Calculated properties

Calculations on In on Si's site with added H near the interface of HfO2/SiO2 on Si0.75Ge0.25(001) strained to Si (d = 3.0 Å into Si₀.₇₅Ge₀.₂₅, measured from interface 1 (SiO₂ on the upper (001) face of Si₀.₇₅Ge₀.₂₅)) with r²SCAN (remark: one site in one model; not checked against measurements) yield a hydrogen binding energy (positive when bound, relative to the free atom) for a charge-conserving reaction at q = 0 of 2.10 eV, a H BE w.r.t. isolated atom (Fermi level at Si₀.₇₅Ge₀.₂₅ VB maximum, positive = bound) of 2.10 eV, a BE w.r.t. free H atom (positive = bound, midgap E_F in Si₀.₇₅Ge₀.₂₅) of 1.89 eV and a BE w.r.t. free H atom (positive = bound, E_F at Si₀.₇₅Ge₀.₂₅ CB edge) of 1.61 eV.

With PBEsol, we obtain for TiP-type HfAs (space group P6₃/mmc) (cell and coordinates from the r²SCAN meta-GGA) a (ρ₀λ)_a, constant mean free path of 25.1 ×10⁻¹⁶ Ω m², a product of bulk resistivity and electron mean free path for current along c, with constant mean free path of 40.7 ×10⁻¹⁶ Ω m² and a ρλ product (constant mean free path, from the direction-averaged conductivity) of 28.8 ×10⁻¹⁶ Ω m².

With PBEsol, we obtain for Ru segregated at the Σ3 (112)[11̄0] symmetric tilt grain boundary in fcc Cu (solute coverage of one atom per 0.63 nm²) (remark: the same calculation in r2SCAN missed its lab check) an E_seg at the most favorable segregation site, relative to a substitutional site in bulk Cu (negative if bound) of -0.08 eV.

With r²SCAN, we obtain for an O atom (bonded to 2 In and 2 Zn; to 2 In and 1 Zn without the defect; 3.17 Å from the defect) at interstitial H (charge +1; as a hydroxyl; nearest metals In at 2.6 Å, Zn at 2.7 Å, Zn at 2.7 Å, Zn at 2.7 Å and Ga at 3.3 Å) in InGaZnO₄ in a low-density amorphous state at 5.24 g/cm³ (remark: not checked against measurements; a learned potential made the glass; without the cell's charged background, about 0.2 eV higher per unit of positive charge; with the core hole its sign may differ) an O 1s BE shift (initial state only) vs. mean O BE of the defect-free film of -0.15 eV and an initial-state O 1s core-level binding energy shift relative to the same atom in the defect-free structure of 0.19 eV.

With r²SCAN+rVV10, we obtain for the reaction TiCl4 → TiCl3* + Cl* (dissociative adsorption) on bare Ru(0001) (1.01 nm² cell) (remark: this method missed its lab check on barriers; a higher saddle may lie on the way; other bonds change too; the saddle covers only a later part of the step) an activation barrier relative to the adsorbed state of 0.19 eV, a TS energy vs. separated reactants of -3.34 eV and a barrier for the reverse reaction of 0.16 eV.

With r²SCAN, we obtain for oxygen at the coincidence-lattice interface of iridium (111) with the nitrogen-terminated (0001) face of WC-type TaN (area per solute 1.02 nm², supercell with 16:13 surface cells, rotation angle 13.9°, in-plane strains in TaN of 2.7% and 2.7%) (remark: not checked against measurements; an idealized interface, with no sites tried inside the TaN; the fracture surfaces are metastable; the host has moments that may be an artifact) a ΔE_seg (free surface) for a solute moving from a bulk Ir substitutional site onto the Ir fracture surface, negative if bound of -4.02 eV.

With HSE06+D3(BJ)//r²SCAN+rVV10, we obtain for Al_2 on clean GaAs(110) (most stable configuration found, no reaction with the surface) (remark: the same calculation in r2SCAN+rVV10 missed its lab check; the flat form isn't level) a binding energy per atom relative to isolated adatoms (positive = bound) of 0.31 eV, an energy to remove one atom from the cluster as an isolated adatom of 0.63 eV and a per-atom atomization energy of the supported cluster, to free atoms and the bare surface of 2.62 eV.

Calculations on initially bare amorphous HfO2, after adsorbing 5.0 HF per nm² (1.20 nm² cell) with r²SCAN+rVV10 (remark: a rebuilt layer, which a real surface needn't reach; one patch of a glass that a learned potential made) yield a mean Bader charge before modification of surface O bonded to 1 H of the added atoms of -1.29 e, a ⟨q_Bader⟩ after modification, surface O coordinated by 1 added H of -1.29 e, a d_bb(O–Hf), mean over intact back bonds, before modification, surface O bonded to 1 added H of 2.044 Å and a mean bond distance from surface O carrying 1 added H to its back-bonded Hf neighbors, intact bonds, after modification of 2.201 Å.

Calculations on the reaction O-H* + MoO2Cl2 → O-MoO2Cl* + HCl at a full inhibitor layer of butylphosphonic acid (bound by BuPO3H2 + OH* → PC4H10O3* + H2O; 0.7 per nm²) on methylated amorphous SiO₂ with 2.8 Si-CH₃/nm² and 1.4 OH/nm² (model of SiOCH) (1.45 nm² surface unit cell, gas-phase pressure of 10 Pa) with transition-state theory on ωB97M-V//r²SCAN+rVV10 (remark: not checked against measurements; an unconfirmed saddle; one patch of a glass that a learned potential made; the separated products may be too high; the slab may have a lower form; with estimated vibrations) yield a log10 of the site-normalised net rate (s⁻¹) at 250 °C, parallel reactions not considered of -8.3, a log10 of the site-normalised net rate (s⁻¹) at 400 °C, parallel reactions not considered of -6.5 and a log10 of the site-normalised net rate (s⁻¹) at 550 °C, parallel reactions not considered of -5.3.

With LC-ωPBE, we obtain for a Si dangling bond (backed by three Si, a centre of the Pb family) near the interface of SiO2 on Si0.75Ge0.25(110) strained to Si (0.9 Å into the Si0.75Ge0.25 from interface 1, total charge 0, reaction: Si• + H2 → Si-H + H) (remark: one path at one site in one model; the released atom ends up bonded, not free; the products have a lower arrangement; the same calculation in HSE06 missed its lab check) an E_FS relative to neutral DB + H₂(g) of 0.41 eV.

With LDA, we obtain for Nd-doped, O-deficient tetragonal ZrO₂ (P42/nmc) with Nd on 6.25% of cation sites and compensating vacancies on 1.56% of O sites (lattice-matched to the polar phase's (111) plane under 0% biaxial strain, own minimum-energy orientation, cation disorder from a single Zr₃₀Nd₂O₆₃ SQS) (remark: not checked against measurements) a mean high-frequency relative permittivity of 5.52.

With ωB97M-V//r²SCAN+rVV10, we obtain for the reaction Ti* + F* + HCl(g) → TiCl* + HF(g) at a top Ti atom (originally bonded to 4 O and 2 F) on fluorinated anatase TiO₂(101) at 10.3 F/nm² (periodic surface cell, 1.16 nm² in area) (remark: not checked against measurements) a reaction energy for uptake of the ligand of 0.24 eV.

Calculations on the reaction [C6H6N]* + MoOF4 → F* + [C6H6N]MoOF3 at a full inhibitor layer of aniline (bound by aniline + OH* → C6H6N* + H2O; 4.5 per nm²) on amorphous Al2O3 with 7.2 OH per nm² (1.11 nm² cell) with HSE06-D3(BJ)//r²SCAN+rVV10 (remark: not checked against measurements; from a constrained structure, not a true saddle; one patch of a glass that a learned potential made; the slab has a lower form; the top may be a constrained point on the way into the layer) yield an apparent activation energy relative to the separated reactants of 0.47 eV.

Calculations on the reaction Mo(C6H6)(CO)3(g) + 3/4 CH3CH(CH3)OH(g) → Mo(s) + 5/4 C6H6(g) + 3/4 CH3C(CH3)O(g) + 3/2 CO2(g) with rev-vdW-DF2 (remark: this method missed its lab check, putting depositions too far uphill) yield a reaction energy (electronic) of -0.81 eV, a Δ_rG at 200 °C, p_i = 1 bar for every gas of -1.91 eV, a Δ_rG at 300 °C, p_i = 1 bar for every gas of -2.12 eV and a Δ_rG at 400 °C, p_i = 1 bar for every gas of -2.34 eV.

With DD-r²SCAN, we obtain for the Va_Sn–Va_O pair in rutile stannic oxide (space group P4₂/mnm) (energetically preferred configuration in each charge state) (remark: not checked against measurements) a charge-state transition level (-1/-2) referenced to the VBM of 2.63 eV, a pressure coefficient of the (-1/-2) transition level relative to the valence band maximum of 4 meV/GPa and a pressure coefficient of E_C − ε(-1/-2) of 50 meV/GPa.

With r²SCAN, we obtain for wurtzite ZnO with Cd on 50% of the cation sites (stress-free, one quasi-random Zn24Cd24O48 cell, single domain) (remark: not checked against measurements; the gap is narrow, which makes responses unsure) an e33 piezoelectric coefficient of 1.53 C/m2, an e31 piezoelectric coefficient of -0.62 C/m2, an e15 piezoelectric coefficient of -0.51 C/m2 and an e31,f of -1.67 C/m2.